t-Hf0.75Zr0.25O2:Mg (P42/nmc) with 3.12% Mg on the cation sublattice and 1.56% charge-compensating V_O on the O sublattice (cell and ions relaxed to zero stress, single Hf23Zr8MgO63 SQS cell) was studied in r²SCAN+rVV10 (remark: this method missed its lab check), where its relative energy (polar Pca2_1 phase = 0) equals 47.4 meV per formula unit.
Within LDA, tetragonal (P42/nmc) ZrO2 with Ca on 3.12% of the cation sites and Nb on 6.25% of the cation sites (stress-free, one quasi-random Zr29Nb2CaO64 cell) (remark: the same calculation in r2SCAN+rVV10 missed its lab check) is found to have a relative energy (polar Pca2_1 phase = 0) of -4.2 meV per formula unit.
Al/Mo co-doped orthorhombic Pbcn HfO2 with 6.25% Al and 3.12% Mo on the cation sites (cell and ions relaxed to zero stress, single Hf29Al2MoO64 SQS cell) was studied in HSE06 on r²SCAN+rVV10 geometries (remark: not checked against measurements), where its relative energy (polar Pca2_1 phase = 0) equals -31.0 meV per formula unit.
tetragonal (P42/nmc) ZrO2 co-doped with Al on 6.25% and Si on 3.12% of the cation sites, with compensating vacancies on 1.56% of the O sites (cell and ions relaxed to zero stress, single Zr29Al2SiO63 SQS cell) was studied in LDA (remark: the same calculation in r2SCAN+rVV10 missed its lab check; the polar phase is strongly distorted), where its relative energy (polar Pca2_1 phase = 0) equals -38.8 meV per formula unit.
Within r²SCAN, monoclinic ZrO2 (P21/c) with compensating vacancies on 1.56% of the O sites and 6.25 cat.% Al successively filling adjacent cation planes perpendicular to the b axis of the polar phase (variable-cell relaxation to zero stress, Zr30Al2O63 supercell) (remark: not checked against measurements) is found to have a relative energy (polar Pca2_1 phase = 0) of -46.0 meV per formula unit.
Within LDA, La-doped m-Hf0.5Zr0.5O2 (space group P21/c), 6.25 cat.% La, with 1.56% compensating and 3.12% uncompensated vacancies on the O sites (cell and ions relaxed to zero stress, single Hf15Zr15La2O61 SQS cell) (remark: not checked against measurements) is found to have a relative energy (polar Pca2_1 phase = 0) of -9.6 meV per formula unit.
orthorhombic antipolar ZrO2 (space group No. 61, Pbca) containing barium on 6.25% and niobium on 12.5% of its cation sites (cell and ions relaxed to zero stress, single Zr26Nb4Ba2O64 SQS cell) was studied in LDA (remark: not checked against measurements), where its relative energy (polar Pca2_1 phase = 0) equals -16.2 meV per formula unit.
Within r²SCAN+rVV10, orthorhombic antipolar ZrO2 (space group No. 61, Pbca) containing germanium on 6.25% and cerium on 6.25% of its cation sites (cell and ions relaxed to zero stress, single Zr28Ge2Ce2O64 SQS cell) (remark: not checked against measurements) is found to have a relative energy (polar Pca2_1 phase = 0) of 13.1 meV per formula unit.
orthorhombic antipolar HfO2 (space group No. 61, Pbca) containing yttrium on 3.12% and phosphorus on 3.12% of its cation sites (cell and ions relaxed to zero stress, single Hf30YPO64 SQS cell) was studied in HSE06 on r²SCAN+rVV10 geometries (remark: not checked against measurements), where its relative energy (polar Pca2_1 phase = 0) equals 2.5 meV per formula unit.
t-ZrO2:Tb (P42/nmc) with 18.8% Tb on the cation sublattice and 4.69% charge-compensating V_O on the O sublattice (cell and ions relaxed to zero stress, single Zr26Tb6O61 SQS cell) was studied in PBEsol (remark: the same calculation in r2SCAN+rVV10 missed its lab check; the polar phase is strongly distorted; a more distorted form of the stress-free polar phase is lower; nearer to cubic than to tetragonal), where its relative energy (polar Pca2_1 phase = 0) equals -69.4 meV per formula unit.